First-principles data

* In2TeSe2 (C2/m), valence-band holes: r2SCAN with spin–orbit coupling (remark: The undoped crystal's own electrons and holes change the coefficient by 10 μV/K or more up to 10¹⁸ per cm³ at 600 K and up to 10¹⁹ at 900 K, and the second set's often at heavier doping and lower temperature too. Those values, of which some even have their sign reversed, hang on the gap, and on giving electrons and holes the same relaxation time. r2SCAN usually makes a gap too narrow. HSE06 gives these bands a gap of 0.91 eV) thermopower at 300 K for a doping level of 1e+21 cm⁻³ -3 μV/K
* ZnAl4O7 (C2/c), holes: HSE06 with spin–orbit coupling (remark: The holes are so heavy that they may hop rather than move in bands, which the calculation assumes) thermopower at 300 K for a doping level of 1e+19 cm⁻³ 524 μV/K, thermopower at 300 K for a doping level of 1e+20 cm⁻³ 330 μV/K, thermopower at 300 K for a doping level of 1e+21 cm⁻³ 159 μV/K
* stannite-type CZTSe, valence-band holes: HSE06 with spin–orbit coupling thermopower at 300 K for a doping level of 1e+18 cm⁻³ 482 μV/K, thermopower at 300 K for a doping level of 1e+19 cm⁻³ 290 μV/K, thermopower at 300 K for a doping level of 1e+20 cm⁻³ 130 μV/K, thermopower at 300 K for a doping level of 1e+21 cm⁻³ 54 μV/K
* rubidium metavanadate (RbVO3) (Pbcm), valence-band holes: HSE06 with spin–orbit coupling (remark: The holes are so heavy that they may hop rather than move in bands, which the calculation assumes) thermopower at 300 K for a doping level of 1e+18 cm⁻³ 791 μV/K, thermopower at 300 K for a doping level of 1e+19 cm⁻³ 593 μV/K, thermopower at 300 K for a doping level of 1e+20 cm⁻³ 396 μV/K, thermopower at 300 K for a doping level of 1e+21 cm⁻³ 205 μV/K
* CaTe2O5 (P2_1/c), valence-band holes: r2SCAN with spin–orbit coupling (remark: The holes are so heavy that they may hop rather than move in bands, which the calculation assumes) thermopower at 300 K for a doping level of 1e+21 cm⁻³ 109 μV/K
* CaGaGe (P6_3/mmc), valence-band holes: HSE06 with spin–orbit coupling thermopower at 300 K for a doping level of 1e+21 cm⁻³ -6 μV/K
* Ba2BiAlO6 (Fm-3m), valence-band holes: HSE06 with spin–orbit coupling thermopower at 300 K for a doping level of 1e+18 cm⁻³ 726 μV/K, thermopower at 300 K for a doping level of 1e+19 cm⁻³ 528 μV/K, thermopower at 300 K for a doping level of 1e+20 cm⁻³ 331 μV/K, thermopower at 300 K for a doping level of 1e+21 cm⁻³ 146 μV/K
* C4H10CaN2O10 (C2/c), n-type conduction: r2SCAN with spin–orbit coupling (remark: The electrons are so heavy that they may hop rather than move in bands, which the calculation assumes) thermopower at 300 K for a doping level of 1e+21 cm⁻³ -117 μV/K
* InTe2Se (P2_1/m), valence-band holes: r2SCAN with spin–orbit coupling (remark: The undoped crystal's own electrons and holes change the coefficient by 10 μV/K or more up to 10²¹ per cm³ at 300 K, up to 10²¹ at 600 K and up to 10²¹ at 900 K, and the second set's often at heavier doping and lower temperature too. Those values, of which some even have their sign reversed, hang on the overlap, and on giving electrons and holes the same relaxation time. r2SCAN can close a real gap) thermopower at 300 K for a doping level of 1e+20 cm⁻³ 0 μV/K
* SrBi2O6 (P-31m), valence-band holes: HSE06 with spin–orbit coupling (remark: The holes are so heavy that they may hop rather than move in bands, which the calculation assumes) thermopower at 300 K for a doping level of 1e+18 cm⁻³ 829 μV/K, thermopower at 300 K for a doping level of 1e+19 cm⁻³ 631 μV/K, thermopower at 300 K for a doping level of 1e+20 cm⁻³ 433 μV/K, thermopower at 300 K for a doping level of 1e+21 cm⁻³ 237 μV/K
* BaIrIn4 (Pmma), valence-band holes: HSE06 with spin–orbit coupling thermopower at 300 K for a doping level of 1e+18 cm⁻³ 4 μV/K, thermopower at 300 K for a doping level of 1e+19 cm⁻³ 4 μV/K, thermopower at 300 K for a doping level of 1e+20 cm⁻³ 4 μV/K
* 6H-zinc sulfide, valence-band holes: HSE06 with spin–orbit coupling thermopower at 300 K for a doping level of 1e+18 cm⁻³ 547 μV/K, thermopower at 300 K for a doping level of 1e+19 cm⁻³ 352 μV/K, thermopower at 300 K for a doping level of 1e+21 cm⁻³ 58 μV/K
* KCuThS3 (Cmcm), holes: HSE06 with spin–orbit coupling thermopower at 300 K for a doping level of 1e+18 cm⁻³ 666 μV/K, thermopower at 300 K for a doping level of 1e+19 cm⁻³ 468 μV/K, thermopower at 300 K for a doping level of 1e+20 cm⁻³ 278 μV/K, thermopower at 300 K for a doping level of 1e+21 cm⁻³ 126 μV/K
* LaAuSb (P6_3/mmc), valence-band holes: r2SCAN with spin–orbit coupling (remark: The undoped crystal's own electrons and holes change the coefficient by 10 μV/K or more up to 10²⁰ per cm³ at 300 K, up to 10²⁰ at 600 K and up to 10²⁰ at 900 K, and the second set's often at heavier doping and lower temperature too. Those values, of which some even have their sign reversed, hang on the overlap, and on giving electrons and holes the same relaxation time. r2SCAN can close a real gap) thermopower at 300 K for a doping level of 1e+18 cm⁻³ 36 μV/K, thermopower at 300 K for a doping level of 1e+19 cm⁻³ 40 μV/K, thermopower at 300 K for a doping level of 1e+20 cm⁻³ 32 μV/K
* cubic potassium hexabromoplatinate(IV), valence-band holes: HSE06 with spin–orbit coupling thermopower at 300 K for a doping level of 1e+21 cm⁻³ 93 μV/K
* InSiS3 (C2/m), valence-band holes: HSE06 with spin–orbit coupling thermopower at 300 K for a doping level of 1e+18 cm⁻³ 656 μV/K, thermopower at 300 K for a doping level of 1e+19 cm⁻³ 458 μV/K, thermopower at 300 K for a doping level of 1e+20 cm⁻³ 266 μV/K, thermopower at 300 K for a doping level of 1e+21 cm⁻³ 93 μV/K